KClF2 in P4/mmm, no. 123
functional: HSE06 hybrid DFT
static dielectric constant: 23.4

scheelite-type BaMoO4
functional: r2SCAN meta-GGA
electron band mass: 3.27 m_e